First-principles data

Q: What does HSE03 give for SrLa₂Ag (P4mm, #99)?
A: The calculated VBM–CBM gap is 0.00 eV.

Task: estimate the SCAN+rVV10 result for the Ni₃Al (001) surface (Pmmn, #59) (8.6 Å film).
Answer: calculated VBM–CBM gap 0.00 eV
Experiment gives bulk Ni3Al (Cu3Au type, Pm-3m) a band gap of 0 eV (a metal, no gap).

Q: What does r2SCAN+D3(BJ)-ATM+SOC give for TaNbRu (Fmm2, #42)?
A: The calculated VBM–CBM gap is 0.00 eV.

Task: estimate the HISS result for a (010) surface slab of HfAuN (about 10 Å thick (on the ordered crystal's own axes), with Ag for the outermost Au).
Answer: calculated VBM–CBM gap 0.00 eV

Q: What does r²SCAN give for the Hf₂B₃ (100) surface (Cmcm, #63) (6.9 Å film)?
A: The calculated VBM–CBM gap is 0.00 eV.

Q: What does HSE03 give for PtNi2CuAl4 (P4mm)?
A: The calculated VBM–CBM gap is 0.00 eV.

Task: estimate the HSE result for CsNa₂Ag₃P₂ (C2/m, #12).
Answer: calculated VBM–CBM gap 1.26 eV

Q: What does GGA-PBEsol give for MgCd3S2Te2 (Cm)?
A: The calculated VBM–CBM gap is 0.82 eV.

Q: What does HSE give for the Li₂BaAs₂ (100) surface (I4/mmm, #139) (9.0 Å film)?
A: The calculated VBM–CBM gap is 0.81 eV.

Q: What does GGA-PBEsol give for the RhNbO₄ (110) surface (I4₁md, #109) (11.9 Å film)?
A: The calculated VBM–CBM gap is 0.44 eV.

Q: What does HSE give for the Pt₅In (010) surface (Cmmm, #65) (17.9 Å film)?
A: The calculated VBM–CBM gap is 0.00 eV.

Q: What does HSE give for ScBiO₃ (P2₁/c, #14)?
A: The calculated VBM–CBM gap is 3.96 eV.

Q: What does SCAN+rVV10 give for the (100) surface of SrMgSn (Pnma) (16.2 Å film)?
A: The calculated VBM–CBM gap is 0.00 eV.

Task: estimate the DFT-LDA result for the Ti₈C₃N₂ (110) surface (C2/m, #12) (5.1 Å film).
Answer: calculated VBM–CBM gap 0.00 eV

Task: estimate the HSEsol result for ordered In₂Se₀.₅S₀.₅ (Pm, #6).
Answer: calculated VBM–CBM gap 0.00 eV

Q: What does HSE12 give for the CuInSn (101) surface (P4₂/mmc, #131) (14.6 Å film)?
A: The calculated VBM–CBM gap is 0.00 eV.

Q: What does r2SCAN+D3(BJ) give for a nanosheet of Sb₃AsSe₆ (P2₁/m, #11) (1 layer)?
A: The calculated VBM–CBM gap is 0.87 eV.

Task: estimate the HSEsol result for monoclinic RuP₄.
Answer: calculated VBM–CBM gap 1.47 eV
When it is measured, the band gap is 0.38 eV (r, CdP4 type, powder, 300 to 500 K, thermal gap, twice the resistivity activation energy, resistivity vs temperature).

Task: estimate the r²SCAN result for Ni₂CuIn (I4̄m2, #119).
Answer: calculated VBM–CBM gap 0.00 eV

Q: What does HSE give for Cu₂HgGeSTe₃ (Cm, #8) (remark: doubtful)?
A: The calculated VBM–CBM gap is 0.40 eV.

Q: What does HISS give for the ordered Mg₀.₇₅Zn₀.₂₅O (100) surface (Imm2, #44) (8.7 Å film)?
A: The calculated VBM–CBM gap is 4.70 eV.

Task: estimate the vdW-DF-C09 result for the Ir₃Co (100) surface (Imm2, #44) (5.4 Å film).
Answer: calculated VBM–CBM gap 0.00 eV

Task: estimate the HSE12 result for ordered Sr₀.₇₅Ca₀.₂₅PdAg (Pmm2, #25).
Answer: calculated VBM–CBM gap 0.00 eV

Task: estimate the HSE result for the La₂Ni₂Au (100) surface (Cmmm, #65) (7.8 Å film).
Answer: calculated VBM–CBM gap 0.00 eV